Calculated properties

Task: estimate the rev-vdW-DF2 result for N2O adsorbed on Ru(0001) precovered with 2.9 PF3 per nm² (1.02 nm² cell) (remark: this method missed its lab check on clean surfaces; an adsorbed state may be short-lived).
Answer: change in adsorption energy from the clean surface (positive if weaker) 0.06 eV

Task: estimate the rev-vdW-DF2 result for adsorbed HCO on Ir(111) (cyclopentadienyl precoverage 1.9 nm⁻²) (1.61 nm² cell) (remark: this method missed its lab check on clean surfaces; the layer has a lower arrangement that the search missed; the clean surface's cell may differ in width).
Answer: change in adsorption energy from the clean surface (positive if weaker) 0.11 eV

Q: What does r²SCAN+rVV10//rev-vdW-DF2 give for Al* on Rh(211) with 5.6 pre-adsorbed Al* per nm² (1.78 nm² cell) (remark: the same calculation in rev-vdW-DF2 missed its lab check on clean surfaces; the slab's lower magnetic state isn't used; the clean surface's cell may differ in width)?
A: The change in adsorption energy from the clean surface (positive if weaker) is 0.76 eV.

Q: What does RPBE//rev-vdW-DF2 give for SiH(CH3)3 adsorbed on Mo(110) precovered with 7.1 CH3 per nm² (1.12 nm² cell) (remark: the same calculation in rev-vdW-DF2 missed its lab check on clean surfaces; an adsorbed state may be short-lived; it may split as it lands)?
A: The change in adsorption energy from the clean surface (positive if weaker) is -0.12 eV.